DFT results

| Compound | Case | Theory | Remark | ⟨φ⟩_top − ⟨φ⟩_bottom (layer averages of the electrostatic potential at the atoms) [mV] |
|---|---|---|---|---|
| parallel-stacked bilayer MoSi2N4 (AbBcBbA BcCaCcB) | biaxial strain of +4%, stacking sequence read from the bottom up, capital letters denote anions | rev-vdW-DF2 with spin-orbit coupling | not checked against measurements | 207.3 |
| AbbA BccB-stacked parallel GaS bilayer | biaxial strain of +2%, stacking sequence read from the bottom up, capital letters denote anions | HSE06 on r²SCAN+rVV10 geometries | not checked against measurements | -1.5 |